Calculated properties

According to r²SCAN+U, Rb3Co2O5 (space group #8) has a mass density of 4.08 g/cm3 and a decomposition energy (negative if stable) of 23 meV per atom.
At the r²SCAN level, Cs3Br2Cl3 (space group #123) shows a mass density of 3.12 g/cm3, a decomposition energy (negative if stable) of 21 meV per atom and a cohesive energy per atom of 2.78 eV atom⁻¹.